Crystal & Symmetry & Method & Remark & Result & experiment \\
\hline
La-Ni-Al compound LaNiAl & C2/m & r²SCAN+rVV10 & - & computed band gap 0.00 eV & LaNiAl (phase not stated): band gap 0 eV (a metal, no gap) \\
Pb4HgSe4Te & I4mm & r2SCAN & - & mean atomic volume 29.8 Å3/atom & - \\
DyPtSb & I-4m2 & PBEsol & - & D(E) averaged from about 0.4 eV below to about 0.4 eV above EF 1.770 states/eV per atom; max. atomic spin moment ms 4.713 Bohr magnetons & - \\
Pu-Ru compound PuRu2 & P63/mmc & MACE-MPA-0 (machine-learned potential) & - & G_VRH 24.34 GPa; Young's modulus E in the Hill approximation 69.58 GPa; elastic constant C11 202.2 GPa; elastic constant C12 150.7 GPa; elastic constant C13 140.6 GPa; elastic constant C33 209.0 GPa & - \\
Al5N3As2 & I4/mmm & PBEsol & - & formation energy per atom -0.31 eV atom⁻¹ & - \\
CO2 & P42/mnm & rVV10 & - & computed minimum direct band gap 6.696 eV & - \\
Gd-Ag-In compound GdAg2In & Pm-3m & HSE06 & doubtful: it includes the strain energy of another functional's geometry & formation energy per atom -0.20 eV atom⁻¹ & - \\
V-Fe-Co-Ni compound VFeCoNi & Pmmm & LDA & without LO-TO splitting & highest Γ-point phonon frequency 296 cm^-1 & - \\